Task: estimate the r²SCAN result for orthorhombic Fe₅NiPt₄ (Pmmm).
Answer: magnetic moment 1.7 μ_B/atom

Q: What does PBEsol give for orthorhombic Ba₄CuMnSi₆ (Fmm2) (remark: not the ground state)?
A: The magnetic moment is 0.3 μ_B/atom.

Task: estimate the PBEsol result for a (11-20) film of FePt2Au (about 8 Å thick, with Cu for the outermost Au).
Answer: magnetic moment 0.9 μ_B/atom

Task: estimate the r2SCAN+rVV10 result for a (110)-oriented orthorhombic Ni₃Rb₂S₄ surface (Fmmm) (7.5 Å thick film).
Answer: magnetic moment 0.1 μ_B/atom

Task: estimate the HSE06 result for a (100)-oriented monoclinic Fe₅Ga surface (C2/m) (3.4 Å thick film).
Answer: magnetic moment 2.6 μ_B/atom

Task: estimate the AM05 result for In2MnZr2S6 (C2/m) (remark: not the ground state).
Answer: magnetic moment 0.5 μ_B/atom

Task: estimate the vdW-DF2 result for a (101̄0)-oriented rhombohedral NiPd₅ surface (R32) (4.0 Å thick film).
Answer: magnetic moment 0.5 μ_B/atom

Task: estimate the PBEsol result for a (110)-oriented cubic AsFeMn₂ surface (F4̄3m) (4.0 Å thick film).
Answer: magnetic moment 2.1 μ_B/atom

Q: What does r²SCAN give for the (110) surface of Pt5Ni4 (I4/mmm) (22.7 Å film)?
A: The magnetic moment is 0.6 μ_B/atom.

Task: estimate the HSE06 result for a (101)-oriented film of CaCoSb₂ (around 8 Å in thickness, indices relative to the ordered structure's axes).
Answer: magnetic moment 0.4 μ_B/atom

Q: What does HISS give for tetragonal CuGd₂O₄ (I4/mmm)?
A: The magnetic moment is 2.0 μ_B/atom.

Task: estimate the PBEsol result for the (101) surface of RhCo2Ni2Al5 (P4/mmm) (5.6 Å film).
Answer: magnetic moment 0.2 μ_B/atom

Q: What does r²SCAN give for MnCoAl (P4/nmm)?
A: The magnetic moment is 0.6 μ_B/atom.

Q: What does PBEsol give for a (001)-oriented tetragonal Fe₈Sn surface (I4/mmm) (7.1 Å thick film)?
A: The magnetic moment is 2.2 μ_B/atom.

Task: estimate the TPSS result for orthorhombic AsCrTe (Pca2₁).
Answer: magnetic moment 1.0 μ_B/atom

Task: estimate the HSE06 result for the (101) surface of NbFe4Pt5 (P4/mmm) (10.8 Å film).
Answer: magnetic moment 1.5 μ_B/atom